Calculated properties

Formula; Case; Functional; Remark; Result
the reaction CH3OH* → CH2OH* + H* on Ir(111) precovered with 7.8 Cl per nm²; 1.03 nm² cell; optB88-vdW//rev-vdW-DF2; "the same calculation in rev-vdW-DF2 missed its lab check on clean surfaces' barriers; the barrier may be too high, as the path starts above the reactants' lowest state; the layer rearranges into a higher form than its reference, and a lower one may exist; the search may have missed a lower arrangement of the layer"; "transition-state energy relative to the gas-phase reactant 0.46 eV; transition-state energy relative to that on the clean surface, both referenced to the gas phase 0.37 eV"
decomposition of surface-bound N2H4 to surface-bound NH2NH and H on Mo(321) with 3.0 coadsorbed (CH3)3CN per nm²; slab cell with a surface area of 1.67 nm²; r2SCAN+rVV10//rev-vdW-DF2; "the same calculation in rev-vdW-DF2 missed its lab check on clean surfaces' barriers; the layer has a lower arrangement that the search missed; the search may have missed a lower arrangement of the layer; any barrier to entering the layer is left out"; transition-state energy relative to the gas-phase reactant -1.18 eV
the reaction Ru(acac)2(CO)2* → Ru(CH3C(O)CHC(CH2)O)(acac)(CO)2* + H* on Ru(0001) precovered with 3.8 NH per nm²; 1.59 nm² cell, acac: acetylacetonate; RPBE//rev-vdW-DF2; any barrier to entering the layer is left out; transition-state energy relative to the gas-phase reactant 1.41 eV